Calculated properties

At the PW6B95-D3(BJ)//ωB97X-D3(BJ) level, the gas-phase addition reaction between MoO2(acac)2 and N2H4 that gives MoO(NH2NH)(acac)2(OH) (acac: acetylacetonate) (remark: not checked against measurements) shows a reaction enthalpy ΔH_r (298 K) of -9.3 kJ/mol.
According to PW6B95-D3(BJ)//ωB97X-D3(BJ), the gas-phase reaction of Cu(dmap)2 with atomic hydrogen to give Cu(CH3N(CH3)CH2C(CH3)O)(dmap) and H2 (dmap: 1-dimethylamino-2-propoxide) (remark: the same calculation in ωB97M-V missed its lab check on transition metals' reaction enthalpies) has a reaction enthalpy ΔH_r (298 K) of -156.8 kJ/mol.
According to r2SCAN-D4//ωB97X-D3(BJ), the gas-phase ligand exchange W((CH3)3CN)2(N(CH3)2)2 + AlH3 → WH((CH3)3CN)2(N(CH3)2) + AlH2(N(CH3)2) (remark: not checked against measurements) has a reaction enthalpy ΔH_r (298 K) of -34.6 kJ/mol.
At the r2SCAN-D4//ωB97X-D3(BJ) level, the gas-phase protolysis Ir(cod)Cp + HI → Ir(cod)I + CpH (cod: 1,5-cyclooctadiene) (remark: the same calculation in ωB97M-V missed its lab check on transition metals' reaction enthalpies) shows a reaction enthalpy ΔH_r (298 K) of 65.9 kJ/mol.
According to ωB97M-V//ωB97X-D3(BJ), the gas-phase protolysis TaH2I3 + H2 → TaH3I2 + HI (remark: this method missed its lab check on transition metals' reaction enthalpies) has a reaction enthalpy ΔH_r (298 K) of 129.1 kJ/mol, a reaction Gibbs free energy (T = 100 °C, p = 1 bar) of 111.4 kJ/mol, a reaction Gibbs free energy (T = 200 °C, p = 1 bar) of 106.3 kJ/mol, a reaction Gibbs free energy (T = 300 °C, p = 1 bar) of 101.4 kJ/mol and a reaction Gibbs free energy (T = 400 °C, p = 1 bar) of 96.4 kJ/mol.
At the r2SCAN-D4//ωB97X-D3(BJ) level, ScHCl2 + AlH3 → ScH2Cl + AlH2Cl (gas-phase ligand exchange) (remark: not checked against measurements) shows a reaction enthalpy ΔH_r (298 K) of 67.9 kJ/mol.
At the PBE0-D3(BJ)//ωB97X-D3(BJ) level, vapor-phase SiHCl insertion into a bond of TaI5 producing Ta(SiHClI)I4 (remark: the same calculation in ωB97M-V missed its lab check on transition metals' reaction enthalpies; the bond is only partly broken in the product) shows a reaction enthalpy ΔH_r (298 K) of -208.0 kJ/mol.
According to CCSD(T)//ωB97X-D3(BJ), vapor-phase GeH2 insertion into a bond of TiI4 producing Ti(GeH2I)I3 (remark: the same calculation in ωB97M-V missed its lab check on transition metals' reaction enthalpies; a species has a lower, rearranged form) has a reaction enthalpy ΔH_r (298 K) of -112.4 kJ/mol.
According to PBE0-D3(BJ)//ωB97X-D3(BJ), the gas-phase ligand exchange MoCp2Cl2 + AlCl3 → MoCpCl3 + AlCpCl2 (remark: not checked against measurements) has a reaction enthalpy ΔH_r (298 K) of 88.1 kJ/mol.
At the PBE0-D3(BJ)//ωB97X-D3(BJ) level, the gas-phase conversion of NbCl3I2 to NbCl2I3 via protonolysis by HI with release of HCl (remark: the same calculation in ωB97M-V missed its lab check on transition metals' reaction enthalpies) shows a reaction enthalpy ΔH_r (298 K) of 1.7 kJ/mol.
According to r2SCAN-D4//ωB97X-D3(BJ), the gas-phase silylation CuI + SiHCl3 → Cu(SiCl3) + HI (remark: not checked against measurements) has a reaction enthalpy ΔH_r (298 K) of 81.2 kJ/mol.
At the r2SCAN-D4//ωB97X-D3(BJ) level, the gas-phase reaction MoOCl4 + Si(CH3)(OSiH3)3 → Mo(OSi(OSiH3)3)(CH3)Cl4 (second reactant: a molecular model of a methyl; surface modeled: a low-k organosilicate) (remark: not checked against measurements; the new group bends back onto the metal, which a surface may not allow) shows a reaction enthalpy ΔH_r (298 K) of 19.5 kJ/mol.
At the r2SCAN-D4//ωB97X-D3(BJ) level, the gas-phase conversion of GeCl4 to GeCl3NHC(CH3)3 via protonolysis by (CH3)3CNH2 with release of HCl shows a reaction enthalpy ΔH_r (298 K) of 32.5 kJ/mol.
According to PW6B95-D3(BJ)//ωB97X-D3(BJ), the gas-phase reaction HfCpCl3 + Si(NH2)(OSiH3)3 → Hf(NHSi(OSiH3)3)CpCl2 + HCl (second reactant: a molecular model of an amino group on oxide; surface modeled: silicon oxynitride) (remark: not checked against measurements; the new group bends back onto the metal, which a surface may not allow) has a reaction enthalpy ΔH_r (298 K) of 38.5 kJ/mol.
According to PW6B95-D3(BJ)//ωB97X-D3(BJ), the gas-phase abstraction Pt(CH3)2(cod) + O → Pt(cyclo[CH2CH2CHCHCH2CHCHCH])(CH3)2 + OH (cod: 1,5-cyclooctadiene) (remark: the same calculation in ωB97M-V missed its lab check on transition metals' reaction enthalpies) has a reaction enthalpy ΔH_r (298 K) of -62.7 kJ/mol.
According to CCSD(T)//ωB97X-D3(BJ), the gas-phase conversion of HfCl3I to HfCl2I2 via protonolysis by HI with release of HCl (remark: the same calculation in ωB97M-V missed its lab check on transition metals' reaction enthalpies) has a reaction enthalpy ΔH_r (298 K) of 11.7 kJ/mol.
At the r2SCAN-D4//ωB97X-D3(BJ) (ωB97X-V for some structures) level, the gas-phase reaction Ru(cymene) + Si(OH)3(Si(OH)3) → Ru(Si(OH)3)2(cymene) (second reactant: a molecular model of an oxygen vacancy, which is an Si-Si bond; surface modeled: silica; cymene: p-cymene) (remark: not checked against measurements; the new group bends back onto the metal, which a surface may not allow) shows a reaction enthalpy ΔH_r (298 K) of -315.8 kJ/mol.
According to PW6B95-D3(BJ)//ωB97X-D3(BJ), Al(CH3)2Cl + SiH2I2 → Al(CH3)ClI + SiH2ICH3 (gas-phase ligand exchange) (remark: not checked against measurements) has a reaction enthalpy ΔH_r (298 K) of -70.8 kJ/mol.
According to PW6B95-D3(BJ)//ωB97X-D3(BJ), the gas-phase conversion of Pt(CH3)2(CO)2 to Pt(CH3CH2O)(CH3)(CO)2 via protonolysis by CH3CH2OH with release of CH4 (remark: the same calculation in ωB97M-V missed its lab check on transition metals' reaction enthalpies) has a reaction enthalpy ΔH_r (298 K) of -20.1 kJ/mol.
At the CCSD(T)//ωB97X-D3(BJ) level, PtHCl(CO)2 + BH3 → PtH2(CO)2 + BH2Cl (gas-phase ligand exchange) (remark: not checked against measurements) shows a reaction enthalpy ΔH_r (298 K) of -52.7 kJ/mol.
According to PBE0-D3(BJ)//ωB97X-D3(BJ), NbH2Cl3 + SiH4 → NbH3Cl2 + SiH3Cl (gas-phase ligand exchange) (remark: not checked against measurements) has a reaction enthalpy ΔH_r (298 K) of 44.4 kJ/mol.
According to PW6B95-D3(BJ)//ωB97X-D3(BJ), the silyl-transfer reaction SiH3N(CH3)2 + Si2Cl6 → SiH3SiCl3 + SiCl3N(CH3)2 in the gas phase (remark: not checked against measurements) has a reaction enthalpy ΔH_r (298 K) of -35.1 kJ/mol.
At the PW6B95-D3(BJ)//ωB97X-D3(BJ) level, the gas-phase ligand exchange SnCl2 + SiH3N(CH3)2 → Sn(N(CH3)2)Cl + SiH3Cl (remark: not checked against measurements) shows a reaction enthalpy ΔH_r (298 K) of 33.3 kJ/mol.
At the r2SCAN+rVV10//PBE0-D3(BJ) level, the gas-phase reaction CH2CCHNH2 → CH2CCH + NH2 (remark: not checked against measurements) shows a heat of reaction, ΔH, at 298 K of 302.9 kJ/mol.